Calculated properties

| Crystal | Space group | Case | Functional | Remark | Result |
|---|---|---|---|---|---|
| GaN(0001), with H on three in four of the top Ga atoms | - | band of the Ga-H stretch of GaH bonded to three N (9 modes per cell), 1.0 nm² surface cell | r2SCAN+rVV10 | the slab has an unscreened polarization field | harmonic wavenumber of the band's lowest mode 1987 cm-1; harmonic wavenumber of the band's highest mode 2015 cm-1 |
| SiH4 adsorbed on Mo(110) precovered with 2.9 (CH3)3CN per nm² | - | 1.75 nm² cell | rev-vdW-DF2 | it may split as it lands | shortest bond from adsorbate Si to surface Mo 2.50 Å; shortest bond from adsorbate H to surface Mo 1.81 Å; longest Si-H bond length within the adsorbate 1.74 Å |
| gas-phase reaction Al(CH3CH(CH2)CH3)2(hfac) → Al(CH3CH(CH2)CH3)(hfac)(CH3) + CH3CHCH2 | - | hfac: hexafluoroacetylacetonate | rev-vdW-DF2//PBE0-D3(BJ) | not checked against measurements | reaction enthalpy at 298 K 72.8 kJ/mol |
| gaseous NbCl4 | - | name: niobium tetrachloride | ωB97M-V//ωB97X-D3(BJ) | not checked against measurements | vertical ionization energy 8.18 eV; adiabatic ionization energy 7.92 eV; vertical electron affinity 2.21 eV; adiabatic electron affinity 2.69 eV; anion vertical detachment energy 3.04 eV |
| decomposition of surface-bound HCOO to surface-bound CO2 and hydrogen adatom on Rh(111) | - | - | RPBE//rev-vdW-DF2 | not checked against measurements | reaction energy (each species adsorbed separately) -0.25 eV |
| isolated Mg atom adsorbed on the bare Ta termination of θ-TaN(0001) | - | - | rev-vdW-DF2 | the same calculation in r2SCAN+rVV10 missed its lab check on barriers | hopping diffusion barrier in the easiest direction 0.135 eV |
| nickel hydride | No. 225 | - | rev-vdW-DF2 | - | volume 6.4 Å³ per atom |
| Si(111) with all top-layer Si atoms singly H-terminated | - | reaction Si-H* + GaMe3 → Si-GaMe2* + CH4 (ligand exchange on a hydrogen-ended surface), cell area 1.15 nm² | r2SCAN+rVV10 | - | H-C distance at the transition state (a bond that the reaction forms) 1.62 Å; Ga-Si distance at the transition state (a bond that the reaction forms) 2.75 Å; Si-H distance at the transition state (a bond that the reaction breaks) 1.85 Å; Ga-C distance at the transition state (a bond that the reaction breaks) 2.16 Å; lower bound on the transition state's imaginary frequency 1081 cm-1 |
| wurtzite Al0.75Sc0.25N with 4.17% Y on the cation sublattice | - | fully relaxed Al34Sc12Y2N48 supercell, one special quasi-random structure | LDA | the same calculation in r2SCAN+rVV10 missed its lab check | electromechanical coupling kt² 19.5 % |
| hydroxylated monoclinic HfO2(-111), with 2.3 terminal OH and 2.3 bridging OH per nm² | - | surface Hf atom (bonded to 6 O, and to F of the adsorbate; 1.5 Å below the adsorbate-free surface's top heavy atom; one of 3 alike) beside the adsorbed product of the step O-H* + MoF6 → O-MoF5* + HF, coverage 0.76 per nm² | PBEsol ΔSCF on r2SCAN+rVV10 geometries | its lab check passed, but had no case like this; its calibration, in a metal, may not carry over; the product may have lower forms; less sure for a transition metal in a compound | core-level Hf 4f7/2 binding energy (from the vacuum level of the adsorbate-free surface, calibrated to one measured line) 21.29 eV |
| an isolated pair of neutral B and Mg atoms | - | lowest electronic state found, head-on collision, by centre-of-mass energy | scalar-relativistic r2SCAN | not checked against measurements | distance of closest approach (at 1000 eV) 0.2473 Å; distance of closest approach (at 3000 eV) 0.133 Å |
| gas-phase ion-pair formation e⁻ + Si(NH2)(NMe2)3 → Si(NH2)(NMe2)2⁺ + NMe2⁻ + e⁻ | - | - | B2GP-PLYP-D3(BJ)//ωB97X-D3(BJ) | not checked against measurements | thermochemical threshold energy at 0 K 8.68 eV |